Computed values

A bismuth-on-aluminum substitution in IrAl intermetallic (No. 221) was studied in r2SCAN, where its Bi Bader charge equals 0.75 e, its Bi site moment, m(Bi) equals 0 μ_B, its defect relaxation volume equals 15.5 Å^3, its closest Bi-Ir contact equals 2.70 angstrom and its closest Bi-Al contact equals 3.06 angstrom.

Bi on Ta's site in amorphous TaB2 (mean over sites) was studied in r2SCAN (remark: a learned potential made the glass), where its q_Bader(Bi) equals 0.58 e, its atomic volume of Bi from Bader analysis equals 17.8 Å^3, its m_Bi equals 0 μ_B and its nearest-neighbor distance of Bi equals 2.47 angstrom.